* bixbyite Y$_2$O$_3$, Hf-for-Y substitution, on the Y site with 6 O neighbours at a mean 2.28 Å, net spin 1 μB at charge 0 and 0 μB at charge -1, in a metastable form at charge 0: HISS (remark: a lower electronic state was found; such values missed their lab check) E(q = 0, R$_{eq}$ of q = -1) − E(q = 0, R$_{eq}$ of q = 0) 1.33 eV, Huang–Rhys factor S for relaxation in charge state 0 from the geometry of charge state -1 45, effective phonon frequency ħΩ for charge state 0 in the 0/-1 configuration coordinate diagram 25 meV, E(q = -1, R$_{eq}$ of q = 0) − E(q = -1, R$_{eq}$ of q = -1) 1.01 eV, Huang–Rhys factor S for relaxation in charge state -1 from the geometry of charge state 0 41, effective phonon frequency ħΩ for charge state -1 in the 0/-1 configuration coordinate diagram 20 meV
* hexagonal GaN, Li–Mg complex (Li$_\text{Ga}$–Mg$_\text{Ga}$), net spin 2 μB at charge -1 and 1 μB at charge -2: DD-r²SCAN (remark: the pair isn't bound at some charges; from an extrapolated curve; such values missed their lab check) E(q = -1, R$_{eq}$ of q = -2) − E(q = -1, R$_{eq}$ of q = -1) 0.64 eV, Huang–Rhys factor S for relaxation in charge state -1 from the geometry of charge state -2 16
* cubic diamond (C), Si–H complex (Si$_\text{C}$–H$_\text{i}$), net spin 0 μB at charge +1 and 1 μB at charge 0, in a metastable form at charge +1: DD-r²SCAN (remark: the pair isn't bound at some charges; such values missed their lab check) E(q = +1, R$_{eq}$ of q = 0) − E(q = +1, R$_{eq}$ of q = +1) 0.60 eV, E(q = 0, R$_{eq}$ of q = +1) − E(q = 0, R$_{eq}$ of q = 0) 2.28 eV
* quartz (SiO$_2$) (space group P3$_2$21), Ga–Zr complex (Ga$_\text{Si}$–Zr$_\text{Si}$), net spin 1 μB at charge 0 and 0 μB at charge -1: HISS (remark: the pair isn't bound at some charges; such values missed their lab check) E(q = 0, R$_{eq}$ of q = -1) − E(q = 0, R$_{eq}$ of q = 0) 1.56 eV, Huang–Rhys factor S for relaxation in charge state 0 from the geometry of charge state -1 55, effective phonon frequency ħΩ for charge state 0 in the 0/-1 configuration coordinate diagram 24 meV, E(q = -1, R$_{eq}$ of q = 0) − E(q = -1, R$_{eq}$ of q = -1) 1.76 eV, Huang–Rhys factor S for relaxation in charge state -1 from the geometry of charge state 0 55, effective phonon frequency ħΩ for charge state -1 in the 0/-1 configuration coordinate diagram 27 meV
* wurtzite AlN (space group P63mc), Hf on Al's site next to a vacancy of N, net spin 1 μB at charge +3 and 0 μB at charge +2: HISS (remark: the pair isn't bound at some charges; such values missed their lab check) E(q = +3, R$_{eq}$ of q = +2) − E(q = +3, R$_{eq}$ of q = +3) 1.12 eV, Huang–Rhys factor S for relaxation in charge state +3 from the geometry of charge state +2 31, effective phonon frequency ħΩ for charge state +3 in the +3/+2 configuration coordinate diagram 31 meV, E(q = +2, R$_{eq}$ of q = +3) − E(q = +2, R$_{eq}$ of q = +2) 1.12 eV, Huang–Rhys factor S for relaxation in charge state +2 from the geometry of charge state +3 29, effective phonon frequency ħΩ for charge state +2 in the +3/+2 configuration coordinate diagram 34 meV
* rhombohedral LaAlO$_3$ (space group R$\bar{3}$c), vanadium-for-Al substitution, net spin 0 μB at charge +2 and 1 μB at charge +1: HISS (remark: such values missed their lab check) E(q = +2, R$_{eq}$ of q = +1) − E(q = +2, R$_{eq}$ of q = +2) 1.00 eV, Huang–Rhys factor S for relaxation in charge state +2 from the geometry of charge state +1 19, effective phonon frequency ħΩ for charge state +2 in the +2/+1 configuration coordinate diagram 46 meV, E(q = +1, R$_{eq}$ of q = +2) − E(q = +1, R$_{eq}$ of q = +1) 1.04 eV, Huang–Rhys factor S for relaxation in charge state +1 from the geometry of charge state +2 19, effective phonon frequency ħΩ for charge state +1 in the +2/+1 configuration coordinate diagram 47 meV
* cubic InP (space group F$\bar{4}$3m), Nb-for-In substitution, net spin 1 μB at charge +1 and 2 μB at charge 0: r²SCAN (remark: such values missed their lab check) E(q = +1, R$_{eq}$ of q = 0) − E(q = +1, R$_{eq}$ of q = +1) 0.12 eV, Huang–Rhys factor S for relaxation in charge state +1 from the geometry of charge state 0 5.1, effective phonon frequency ħΩ for charge state +1 in the +1/0 configuration coordinate diagram 21 meV, E(q = 0, R$_{eq}$ of q = +1) − E(q = 0, R$_{eq}$ of q = 0) 0.12 eV, Huang–Rhys factor S for relaxation in charge state 0 from the geometry of charge state +1 5.0, effective phonon frequency ħΩ for charge state 0 in the +1/0 configuration coordinate diagram 22 meV
* α-Al2O3 (space group R-3c), Na on Al's site, net spin 2 μB at charge +2 and 3 μB at charge +1, in a metastable form at charge +1: DD-r²SCAN (remark: the spin is unsure; a lower electronic state was found; such values missed their lab check) E(q = +2, R$_{eq}$ of q = +1) − E(q = +2, R$_{eq}$ of q = +2) 1.43 eV, Huang–Rhys factor S for relaxation in charge state +2 from the geometry of charge state +1 16, effective phonon frequency ħΩ for charge state +2 in the +2/+1 configuration coordinate diagram 84 meV, E(q = +1, R$_{eq}$ of q = +2) − E(q = +1, R$_{eq}$ of q = +1) 5.25 eV, Huang–Rhys factor S for relaxation in charge state +1 from the geometry of charge state +2 96, effective phonon frequency ħΩ for charge state +1 in the +2/+1 configuration coordinate diagram 53 meV